First-principles data

Crystal & Case & Functional & Remark & Longitudinal surface stress along the 3.21 Å edge of the surface cell (negative if compressive) [N/m] & Surface stress σ$_{s}$ perpendicular to the 3.21 Å cell vector (negative if compressive) [N/m] & Absolute off-diagonal component of the surface stress tensor, with one axis along the 3.21 Å cell edge [N/m] \\
\hline
free-standing (110) film of 5 cation layers cut from zinc blende (F-43m) ZnO & indexed on a 4.5 × 4.5 × 4.5 Å cell, bare & r2SCAN+rVV10 & not checked against measurements & -1.51 & -0.07 & 0.00 \\